MgNi4Sb2 (R-3m) was studied in MACE-MPA-0 (machine-learned potential) (remark: doubtful: it relaxed to a cell whose proportions differ from the given one's by over 8%), where its volume per atom equals 15.9 Å^3/atom. Within vdW-DF3-opt2, ZrSb2O6F2 (P-3m1, No. 164) is found to have a volume per atom of 14.9 Å^3/atom. KCN (Cc, No. 9) (under 1 GPa) was studied in PBEsol, where its volume per atom equals 20.9 Å^3/atom. Within PBEsol, AlCo (Pnma) is found to have a volume per atom of 11.7 Å^3/atom.